Task: estimate the PBE+D3(BJ) result for ZrGeTe (P4/nmm) (+2.4% uniaxial strain parallel to [001]).
Answer: energy relative to the unstrained cell 2.313 meV/atom and uniaxial stress, positive in tension 1.770 GPa

Q: What does rev-vdW-DF2 give for PHF2 (P212121) (+1% biaxial strain in the (001) plane)?
A: The energy relative to the unstrained cell is 0.166 meV/atom and the mean in-plane stress, positive in tension is 0.234 GPa.

Task: estimate the PET-OMat-S (machine-learned potential) result for alpha-NaOH (Cmcm) (+4.5% biaxial strain in the (001) plane, other dimensions held).
Answer: energy relative to the unstrained cell 7.426 meV/atom and mean in-plane stress, positive in tension 2.078 GPa

Task: estimate the Stillinger-Weber (force field) result for CdHgSSe (P3m1) (-1% equibiaxial strain in (0001)).
Answer: energy relative to the unstrained cell 1.922 meV/atom and mean in-plane stress, positive in tension -1.184 GPa

Task: estimate the PET-OMAD-S (machine-learned potential) result for AlGa3N4 (P3m1) (-1.5% uniaxial strain parallel to [11-20]).
Answer: energy relative to the unstrained cell 2.239 meV/atom and uniaxial stress, positive in tension -4.266 GPa

Q: What does SevenNet-0 (machine-learned potential) give for Sc5In2N7 (C2/m) (+1.6% biaxial (010) strain at constant perpendicular cell length)?
A: The energy relative to the unstrained cell is 7.961 meV/atom and the mean in-plane stress, positive in tension is 6.522 GPa.

Q: What does CHGNet 0.3.0 (machine-learned potential) give for Cu2ZnSnS4 (CZTS) (I-4) (+2% equibiaxial strain in (001))?
A: The energy relative to the unstrained cell is 2.137 meV/atom and the mean in-plane stress, positive in tension is 0.741 GPa.

Task: estimate the PET-OMat-S (machine-learned potential) result for Co3GeSnS2 (R-3m) (-1% equibiaxial strain in (0001)).
Answer: energy relative to the unstrained cell 1.759 meV/atom and mean in-plane stress, positive in tension -1.943 GPa

Task: estimate the SevenNet-0 (machine-learned potential) result for YLuO3 (R32) (+2% biaxial strain in the (11-20) plane).
Answer: energy relative to the unstrained cell 7.320 meV/atom and mean in-plane stress, positive in tension 4.027 GPa

Q: What does PBE give for beta-B2HfO5 (shear strain of +6.75% between the [001] and [010] directions)?
A: The energy relative to the unstrained cell is 18.11 meV/atom and the shear stress is 9.877 GPa.

Task: estimate the MACE-MPA-0 (machine-learned potential) result for B6N3AsP2 (Cm) (+3% biaxial (001) strain at constant perpendicular cell length).
Answer: energy relative to the unstrained cell 24.90 meV/atom and mean in-plane stress, positive in tension 13.89 GPa

Task: estimate the PET-OMat-S (machine-learned potential) result for Ti2IrCo2Al (Amm2) (+0.75% equibiaxial strain in (100)).
Answer: energy relative to the unstrained cell 0.935 meV/atom and mean in-plane stress, positive in tension 1.374 GPa

Q: What does PBEsol give for w-boron nitride (P63mc) (+3% uniaxial strain parallel to [11-20])?
A: The energy relative to the unstrained cell is 14.31 meV/atom and the uniaxial stress, positive in tension is 25.31 GPa.

Q: What does GFN1-xTB (tight binding) give for W3MoS8 (Imm2) (shear strain of +3% between the [001] and [010] directions)?
A: The energy relative to the unstrained cell is 0.523 meV/atom and the shear stress is 0.311 GPa.

Task: estimate the SevenNet-0 (machine-learned potential) result for Pb2SbNbO6 (Amm2) (+0.8% equibiaxial strain in (001)).
Answer: energy relative to the unstrained cell 1.186 meV/atom and mean in-plane stress, positive in tension 1.410 GPa

Task: estimate the PBE+D3(BJ) result for beta-gallium oxide (+4.5% biaxial (001) strain at constant perpendicular cell length).
Answer: energy relative to the unstrained cell 47.57 meV/atom and mean in-plane stress, positive in tension 14.25 GPa

Q: What does PET-OMat-S (machine-learned potential) give for Ba2PbHf3O9 (P4/mmm) (-1.5% equibiaxial strain in (110))?
A: The energy relative to the unstrained cell is 6.693 meV/atom and the mean in-plane stress, positive in tension is -5.018 GPa.

Task: estimate the PET-OMat-S (machine-learned potential) result for Si3Ge2Sn (Imm2) (+0.5% equibiaxial strain in (001)).
Answer: energy relative to the unstrained cell 0.387 meV/atom and mean in-plane stress, positive in tension 0.516 GPa

Q: What does PET-OMat-S (machine-learned potential) give for BaCa2Ti3O9 (Cmmm) (+1.5% equibiaxial strain in (100))?
A: The energy relative to the unstrained cell is 5.529 meV/atom and the mean in-plane stress, positive in tension is 4.714 GPa.

Q: What does rigid-ion Morse (force field) give for Ca2CuFeO4 (P4/mmm) (+3.6% biaxial strain in the (001) plane) (remark: doubtful: it relaxed to a cell whose proportions differ from the given one's by over 8%)?
A: The energy relative to the unstrained cell is 41.97 meV/atom and the mean in-plane stress, positive in tension is 15.25 GPa.

Q: What does SevenNet-l3i5+D3(BJ) (machine-learned potential) give for MgZn5O6 (P31m) (-0.75% equibiaxial strain in (0001))?
A: The energy relative to the unstrained cell is 0.859 meV/atom and the mean in-plane stress, positive in tension is -1.523 GPa.

Task: estimate the CHGNet 0.3.0 (machine-learned potential) result for La8N4S3Se3 (Pm) (-2.25% biaxial (001) strain at constant perpendicular cell length).
Answer: energy relative to the unstrained cell 9.716 meV/atom and mean in-plane stress, positive in tension -2.816 GPa

Task: estimate the MACE-MPA-0 (machine-learned potential) result for glaserite-type K3NaSe2O8 (P-3m1) (-3% uniaxial strain along [1-100]).
Answer: energy relative to the unstrained cell 2.147 meV/atom and uniaxial stress, positive in tension -1.376 GPa

Q: What does PET-OMat-S (machine-learned potential) give for a nanosheet of BiInSb2Te6 (biaxial strain ε∥ = +2.4%)?
A: The energy relative to the unstrained cell is 7.357 meV/atom and the mean in-plane stress, positive in tension is 1.412 N/m.